r²SCAN predicts that nitrogen-site carbon (C_{N}) (next to 5 Sc and 1 Y) in YSc2N3 (I4/mmm) (1 in 15) has a substitution energy of 4.03 eV.

GGA-PBEsol predicts that nitrogen-site selenium (Se_{N}) (next to 1 Si) in ZrGe3Si2N8 (R-3m) (1 in 16) has a substitution energy of 3.65 eV.

GGA-PBEsol predicts that Cd substituting for Li (next to 4 Bi and 4 Li) in cubic Li3Bi (Fm-3m) (1 in 24) has a substitution energy of 1.39 eV.

revTPSS predicts that Sn substituting for Zr in ZrSiS (P4/nmm) (under -2.4% of biaxial strain in the (001) plane, 1 in 8) (remark: doubtful: it includes the strain energy of another functional's geometry) has a substitution energy of 5.10 eV.

r²SCAN predicts that arsenic-site germanium (Ge_{As}) in LiBeAs (P4/nmm) (1 in 8) (remark: doubtful: it includes the strain energy of another functional's geometry) has a substitution energy of 1.58 eV.

LAK gives niobium-site hafnium (Hf_{Nb}) in ordered Ta0.5Nb0.5C (P4/mmm) (1 in 8) (remark: doubtful: it includes the strain energy of another functional's geometry) a substitution energy of -0.92 eV.

SevenNet-0 (machine-learned potential) gives selenium-site arsenic (As_{Se}) in beta-Ag2Se (1 in 8) a substitution energy of 0.52 eV.

MACE-MPA-0 (machine-learned potential) gives selenium-site sulfur (S_{Se}) (next to 2 Hf and 1 Ta) in HfTaSe2Te2 (Pm) (1 in 8) (remark: doubtful: it includes the strain energy of another functional's geometry) a substitution energy of -0.36 eV.

revPBE gives silver-site copper (Cu_{Ag}) in Ta2AgAl5 (P4/mmm) (1 in 4) (remark: doubtful: it includes the strain energy of another functional's geometry) a substitution energy of -0.93 eV.

GGA-PBEsol gives germanium-site indium (In_{Ge}) in CaHgGeSe3 (P-6) (1 in 6) (remark: doubtful: it includes the strain energy of another functional's geometry) a substitution energy of -0.57 eV.

r²SCAN gives F substituting for O (next to 2 Ti) in Ba2TiNbO6 (Cmmm) (1 in 18) a substitution energy of -0.34 eV.

GGA-PBEsol gives Nb substituting for Ti (site 2 of 3) in TiSiC2 (P3m1) (1 in 9) a substitution energy of 0.64 eV.

GGA-PBEsol predicts that nitrogen-site carbon (C_{N}) (next to 2 Al and 2 Ga) in GaAl2N3 (Cmc2_1) (1 in 18) has a substitution energy of 4.56 eV.

r²SCAN predicts that silicon-site boron (B_{Si}) in willemite-II Si3N4 (1 in 12) has a substitution energy of 2.86 eV.

AM05 gives Sb substituting for Mg (site 2 of 2) in Mg3Zn2O5 (R-3m) (1 in 12) (remark: doubtful: it includes the strain energy of another functional's geometry) a substitution energy of 7.50 eV.

r²SCAN predicts that P substituting for N (site 2 of 4) in Ga5AlN6 (R3) (1 in 24) has a substitution energy of 2.46 eV.